Computed values

r2SCAN predicts that the point defect V_W⁰ (next to 2 Ti and 6 W) in W₅Ti₃ (C2/m, No. 12) (24-atom supercell, W-rich conditions) has an E_f of 3.65 eV.